At the DFT (PBEsol) level, Hg3PbS4 (space group Pm-3m) shows an average volume per atom of 21.6 Å³ per atom. At the DFT (PBE) level, CoO5Zn4 (space group Immm) shows an average volume per atom of 10.1 Å³ per atom. According to SevenNet-0 (machine-learned potential), ordered GaAs0.2Sb0.8 (space group Imm2) has an average volume per atom of 28.7 Å³ per atom. According to MACE-MPA-0 (machine-learned potential), Sn3Te2 (space group P2_1/m) has an average volume per atom of 33.4 Å³ per atom.